Computed values

At the rev-vdW-DF2 level, thiophene adsorbed on bare Ru(0001) (coverage 0.99 per nm², reacted: its S on 2 Ru, 1 of its C on 3 Ru, 3 of its C on 1 Ru, 1 of its H on 1 Ru, rearranged, and in the adsorbate 1 S-C bond opened) (remark: the same calculation in r2SCAN+rVV10 missed its lab check; other products may be lower) shows a reactive adsorption energy relative to the gas-phase molecule (negative = exothermic) of -3.83 eV.
At the BEEF-vdW on rescaled rev-vdW-DF2 geometries level, Cu(111) with one Cu atom 4.1 Å below the surface replaced by Hf (remark: the same calculation in rev-vdW-DF2 missed its lab check on pure metals) shows a substitution energy of Hf for Cu relative to bulk Hf and bulk Cu of 0.31 eV.
According to r²SCAN+rVV10, the etch step Cl2(g) → Cl (on 1 Ge) + Cl (on 1 Si) (Cl2 breaking its Cl-Cl bond) on bare Si0.5Ge0.5(100), with buckled dimers (p(2×2)) (1.22 nm² cell) (remark: one random arrangement of the alloy) has a change in outward dipole moment per cell from the initial surface to the adsorbed products of -0.30 e Å.
According to DFT-r2SCAN, hydrogen-occupied oxygen vacancy (one H) in a-In-Ga-Zn-O, metal atomic ratio In:Ga:Zn = 3:2:1 (total charge -1, r(H–In)₁ = 1.86 Å, r(H–In)₂ = 1.88 Å, r(H···O) = 2.56 Å to the nearest O) (remark: a learned potential made the glass; this method's wavenumbers just missed their lab check) has a wavenumber of the stiffest harmonic H mode of 1561 cm-1 and a QB(H) of -0.47 e.
At the RPBE level, an Si2N• center near the Si₄O₅N₂/Si(001) interface (4.6 Å into the amorphous Si4O5N2 from interface 2, total charge 0, reaction: N-H + H′2 → N-H′ + HH′) (remark: one path at one site in one model; the reactants have a lower arrangement; not checked against measurements) shows an Ea (forward) of 2.94 eV and an energy difference between final and initial states, E_f − Ei of 0.00 eV.
According to scalar-relativistic ωB97M-V, the barium–lanthanum neutral-atom pair in isolation (lowest electronic state found, relative to the separated-atom limit) (remark: not checked against measurements) has an interaction energy ΔE_int at 0.35 Å of 11019.3 eV, an interaction energy ΔE_int at 0.4 Å of 7591.5 eV, an interaction energy ΔE_int at 0.45 Å of 5409.7 eV, an interaction energy ΔE_int at 0.5 Å of 3834.1 eV, an interaction energy ΔE_int at 0.6 Å of 2094.4 eV and an interaction energy ΔE_int at 0.7 Å of 1271.4 eV.
At the DFT-r2SCAN level, the Σ3 (111)[11̄0] symmetric tilt CSL boundary in CsCl-type NiAl with Al substituted by Ni (replacing Al at a distance of 1.8 Å from the grain-boundary plane, 0.57 nm² per antisite atom) (remark: not checked against measurements) shows an energy of the segregated solute minus that of the solute on a substitutional site in bulk NiAl of 0.08 eV.
According to CCSD(T)//PBE0-D3(BJ), the gas-phase reaction Si(SiH3)(NMe2)3 → Si(SiH3)(NMe2)2 + NMe2 (remark: not checked against measurements) has a bond dissociation enthalpy, ΔH_298 of 390.8 kJ mol⁻¹.
According to RPBE//rev-vdW-DF2, the reaction BCl2* → BCl* + Cl* on Rh(111) (remark: not checked against measurements) has a reaction energy at infinite separation of the adsorbed species of -0.92 eV.
At the scalar-relativistic ωB97M-V level, the phosphorus–sulfur neutral-atom pair in isolation (lowest electronic state found, relative to the separated-atom limit) (remark: not checked against measurements) shows an interaction energy ΔE_int at 1.5 Å of 0.410 eV, an interaction energy ΔE_int at 1.6 Å of -2.352 eV and an interaction energy ΔE_int at 1.8 Å of -4.513 eV.
At the HSE06 on r²SCAN+rVV10 geometries level, monoclinic (P21/c) ZrO2 with Sc on 3.12% of the cation sites and Nb on 3.12% of the cation sites (stress-free, one quasi-random Zr30ScNbO64 cell) (remark: not checked against measurements) shows a computed electronic band gap (counting any defect levels) of 4.6 eV.
According to rev-vdW-DF2//r²SCAN+rVV10, the reaction [CHO2]* + Mo(CO)6 → [CHO2]Mo(CO)5* + CO at a full inhibitor layer of HCOOH (bound by HCOOH + OH* → CHO2* + H2O; 4.5 per nm²), less one molecule per cell, on a-Al₂O₃ slab with 7.2 surface OH per nm² (lateral cell area: 1.11 nm²) (remark: not checked against measurements; one patch of a glass that a learned potential made; the slab has a lower form) has a reaction energy from the separated reactants to the adsorbed products of 0.30 eV and an E(separated products) − E(separated reactants) of 0.31 eV.
At the DFT-r2SCAN level, silicon at an interstitial site (Siᵢ) in zinc-blende AlP (No. 216) (remark: the guest may have taken a host atom's site; this charge state isn't settled) shows a Bader charge of the Si atom in charge state +4 of 1.99 e.
At the CCSD(T)//PBE0-D3(BJ) level, the gas-phase reaction V(NtBu)(NMe2)3 → V(NtBu)H(NMe2)2 + MeN=CH2 (remark: not checked against measurements) shows an enthalpy of activation at 298 K (one step) of 185.1 kJ mol⁻¹.
At the HSE06 + Boltzmann transport with a constant mean free path level, B2 IrLu (r2SCAN-relaxed structure) (remark: not checked against measurements) shows a transverse Lorentz-force magnetoresistance Δρ/ρ (mean over three axes, B × MFP = 100 T nm) of 4.8 %, a transverse Lorentz-force magnetoresistance Δρ/ρ (mean over three axes, B × MFP = 1000 T nm) of 93 %, an orbital Δρ/ρ (B ∥ I, three-axis average, Bℓ = 100 T nm) of 0.38 % and an orbital Δρ/ρ (B ∥ I, three-axis average, Bℓ = 1000 T nm) of 2.3 %.
At the DFT-r2SCAN level, a Zn atom (bonded to 4 O; 3.17 Å from the defect) at an O vacancy holding one H (charge -1; as H on metal; the missing O was bonded to 3 Ga; nearest metals Ga at 1.8 Å, Ga at 1.9 Å, Ga at 2.3 Å, Zn at 3.1 Å and Zn at 3.2 Å) in amorphous gallium-zinc oxide (1:1 Ga:Zn) (remark: such values missed their lab check; a learned potential made the glass; metals trap two of the electrons, and in HSE06 such forms are almost never as stable as charge +1) shows a ⁶⁷Zn quadrupole coupling constant (C_Q) of -21.7 MHz and a quadrupolar asymmetry parameter ηQ of 0.74.